Computed values

r2SCAN gives an O atom (bonded to 1 In, 1 Ga and 2 Zn; 3.09 Å from the defect) at interstitial H (charge -1; as a hydroxyl; nearest metals Ga at 2.3 Å, Ga at 2.3 Å, Zn at 2.4 Å, Zn at 2.5 Å and In at 3.2 Å) in amorphous InGaZnO4 (cooled at 270 K/ps) (remark: not checked against measurements; a learned potential made the glass; metals trap two of the electrons, and in HSE06 such forms are almost never as stable as charge +1; includes a lasting rearrangement of the glass; without the cell's charged background, about 0.2 eV higher per unit of positive charge; with the core hole its sign may differ) an initial-state O 1s core-level shift (CLS) from the mean O binding energy in the defect-free film of 0.18 eV and a ΔEB(O 1s, initial state) with respect to the same site in the defect-free cell of -0.68 eV.